crystal & space group & functional & energy of formation [eV per atom] \\
\hline
tetragonal Mo₂CaO₄ & I4₁/amd, #141 & PBEsol & -2.0 \\
PrAuO3 & R-3c & SevenNet-0 (machine-learned potential) & -1.6 \\